Simulation summary

Compound	System	Functional	net unpaired spin on all chromium atoms combined [electrons]	net unpaired spin on all indium atoms combined [electrons]	net unpaired spin on all oxygen atoms combined [electrons]
bixbyite In2O3	chromium dopant on an indium site (CrIn), S = 1/2 center of charge +2 and roughly C2 symmetry, on the In site coordinated by 6 O at 2.19 Å on average	PBEsol on HSE06 geometries	1.00	0.03	-0.03